Calculated properties

According to DFT (r2SCAN), an In atom (with a share of the trapped electrons; neighbours O at 2.07, 2.18, 2.26 and 2.29 Å; nearest metal Ga at 2.70 Å; 1.71 Å from the defect) at an O vacancy (charge 0; the missing O was bonded to 2 In and 1 Ga; nearest metals Ga at 1.6 Å, In at 1.7 Å, In at 2.2 Å, Zn at 2.7 Å and Ga at 2.7 Å) in amorphous 1:3:2 indium-gallium-zinc oxide (remark: such values missed their lab check, which had only other elements; a learned potential made the glass) has an indium-115 quadrupolar coupling C_Q of 386 MHz and a quadrupolar asymmetry of 0.36.
According to HSE06 on r²SCAN geometries, an In atom (with a share of the trapped electrons; neighbours O at 2.22, 2.24 and 2.36 Å; nearest metal Ga at 3.05 Å; 2.69 Å from the defect) at interstitial H (charge -1; as a hydroxyl; nearest metals Zn at 2.5 Å, In at 2.5 Å, In at 2.7 Å, Zn at 2.7 Å and Zn at 2.8 Å) in amorphous InGaZnO4 generated with a cooling rate of 270 K/ps (remark: such values missed their lab check, which had only other elements; a learned potential made the glass; the structure isn't a minimum in HSE06; it may ionize in a larger cell; metals trap two of the electrons, and in HSE06 such forms are almost never as stable as charge +1; includes a lasting rearrangement of the glass) has an indium-115 quadrupolar coupling C_Q of -289 MHz and a quadrupolar asymmetry of 0.41.
According to LAK on r²SCAN geometries, an In atom (bonded to 5 O; 2.42 Å from the defect) at interstitial H (charge -1; as a hydroxyl; nearest metals In at 2.2 Å, In at 2.4 Å, In at 2.5 Å, In at 3.0 Å and In at 3.4 Å) in In2O3 with an amorphous structure (remark: such values missed their lab check, which had only other elements; a learned potential made the glass; it may ionize in a larger cell; metals trap two of the electrons, and in HSE06 such forms are almost never as stable as charge +1) has an indium-115 quadrupolar coupling C_Q of -245 MHz.
According to DFT (r2SCAN), an In atom (bonded to 6 O at 2.12 to 2.51 Å) in amorphous 5:1:3 indium-gallium-zinc oxide (defect-free, quenched sample 2) (remark: such values missed their lab check, which had only other elements; a learned potential made the glass) has an indium-115 quadrupolar coupling C_Q of -105 MHz and a quadrupolar asymmetry of 0.56.
At the DFT (r2SCAN) level, an In atom (bonded to 6 O; 3.54 Å from the defect) at interstitial H (charge -1; as H on metal; nearest metals In at 1.9 Å, Zn at 2.0 Å, In at 2.0 Å, Ga at 3.2 Å and In at 3.5 Å) in amorphous In-Ga-Zn oxide (In:Ga:Zn = 4:1:1) (remark: such values missed their lab check, which had only other elements; a learned potential made the glass; usually not the lowest form at this charge) shows an indium-115 quadrupolar coupling C_Q of 234 MHz and a quadrupolar asymmetry of 0.77.
According to HSE06 on r²SCAN geometries, an In atom (neighbours O at 2.16, 2.16, 2.22 and 2.34 Å; H at 1.74 Å; nearest metal In at 3.15 Å; 1.74 Å from the defect) at an O vacancy holding one H (charge +1; as H on metal; the missing O was bonded to 1 In and 2 Ga; nearest metals In at 1.9 Å, Ga at 2.4 Å, Ga at 2.7 Å, Zn at 3.2 Å and Zn at 3.3 Å) in amorphous 2:1:1 indium-gallium-zinc oxide (remark: such values missed their lab check, which had only other elements; a learned potential made the glass) has an indium-115 quadrupolar coupling C_Q of -425 MHz and a quadrupolar asymmetry of 0.57.
According to DFT (r2SCAN), an In atom (neighbours O at 2.12, 2.13, 2.14, 2.17, 2.28 and 2.32 Å; nearest metal In at 3.05 Å; 2.68 Å from the defect) at interstitial H (charge +1; as a hydroxyl; nearest metals In at 2.6 Å, Zn at 2.7 Å, In at 2.7 Å, Ga at 2.7 Å and In at 2.8 Å) in amorphous 3:1:1 indium-gallium-zinc oxide (remark: such values missed their lab check, which had only other elements; a learned potential made the glass) has an indium-115 quadrupolar coupling C_Q of 243 MHz and a quadrupolar asymmetry of 0.38.
At the DFT (r2SCAN) level, an In atom (bonded to 6 O; 2.56 Å from the defect) at an O vacancy holding two H (charge +2; as one H on metal and a hydroxyl; the missing O was bonded to 2 In, 1 Ga and 1 Zn; nearest metals In at 2.1 Å, Zn at 2.2 Å, In at 2.2 Å, Ga at 2.4 Å and Ga at 3.7 Å) in amorphous 10:1:1 indium-gallium-zinc oxide (remark: such values missed their lab check, which had only other elements; a learned potential made the glass) shows an indium-115 quadrupolar coupling C_Q of 231 MHz and a quadrupolar asymmetry of 0.38.
At the DFT (r2SCAN) level, an In atom (bonded to 6 O at 2.15 to 2.27 Å) in amorphous 4:2:3 indium-gallium-zinc oxide (defect-free, quenched sample 1) (remark: such values missed their lab check, which had only other elements; a learned potential made the glass) shows an indium-115 quadrupolar coupling C_Q of -134 MHz and a quadrupolar asymmetry of 0.64.
According to LAK on r²SCAN geometries, an In atom (bonded to 5 O; to 6 O without the defect; 2.21 Å from the defect) at an O vacancy (charge 0; the missing O was bonded to 3 In and 1 Ga; nearest metals Ga at 1.8 Å, In at 1.8 Å, In at 2.2 Å, In at 2.5 Å and Ga at 3.3 Å) in non-crystalline In-Ga oxide of metal composition In:Ga = 1:1 (remark: such values missed their lab check, which had only other elements; a learned potential made the glass) has an indium-115 quadrupolar coupling C_Q of -217 MHz.
At the r²SCAN with semicore states level, an In atom (bonded to 6 O at 2.13 to 2.40 Å) in amorphous 1:1:2 indium-gallium-zinc oxide (defect-free, quenched sample 2) (remark: such values missed their lab check, which had only other elements; a learned potential made the glass; the sign means little, as η is near 1) shows an indium-115 quadrupolar coupling C_Q of 204 MHz.
At the LAK on r²SCAN geometries level, an In atom (bonded to 5 O; 2.72 Å from the defect) at interstitial H (charge +1; as a hydroxyl; nearest metals Zn at 2.5 Å, In at 2.6 Å, In at 2.7 Å, In at 3.1 Å and Ga at 3.2 Å) in amorphous 5:1:6 indium-gallium-zinc oxide (remark: such values missed their lab check, which had only other elements; a learned potential made the glass) shows an indium-115 quadrupolar coupling C_Q of -195 MHz.
At the LAK on r²SCAN geometries level, an In atom (bonded to 5 O; 2.99 Å from the defect) at an O vacancy (charge +2; the missing O was bonded to 1 In, 1 Ga and 2 Zn; nearest metals Zn at 2.1 Å, Zn at 2.1 Å, In at 2.4 Å, Ga at 2.6 Å and In at 3.0 Å) in amorphous 2:1:3 indium-gallium-zinc oxide (remark: such values missed their lab check, which had only other elements; a learned potential made the glass; the sign means little, as η is near 1) shows an indium-115 quadrupolar coupling C_Q of -141 MHz.
At the DFT (r2SCAN) level, an In atom (bonded to 6 O; 2.70 Å from the defect) at interstitial H (charge +1; as a hydroxyl; nearest metals Zn at 2.3 Å, Zn at 2.5 Å, In at 2.7 Å, Ga at 2.9 Å and Ga at 3.0 Å) in amorphous 2:2:1 indium-gallium-zinc oxide (remark: such values missed their lab check, which had only other elements; a learned potential made the glass; includes a lasting rearrangement of the glass) shows an indium-115 quadrupolar coupling C_Q of -108 MHz and a quadrupolar asymmetry of 0.40.
At the LAK on r²SCAN geometries level, an In atom (bonded to 4 O; to 5 O without the defect; 2.44 Å from the defect) at an O vacancy (charge +2; the missing O was bonded to 2 In, 1 Ga and 1 Zn; nearest metals Ga at 2.1 Å, Zn at 2.4 Å, In at 2.4 Å, In at 2.6 Å and Ga at 3.2 Å) in amorphous 2:1:2 indium-gallium-zinc oxide (remark: such values missed their lab check, which had only other elements; a learned potential made the glass) shows an indium-115 quadrupolar coupling C_Q of -268 MHz.
At the LAK on r²SCAN geometries level, an In atom (bonded to 5 O at 2.04 to 2.35 Å) in non-crystalline In-Zn oxide of metal composition In:Zn = 5:1 (defect-free, quenched sample 2) (remark: such values missed their lab check, which had only other elements; a learned potential made the glass) shows an indium-115 quadrupolar coupling C_Q of 265 MHz.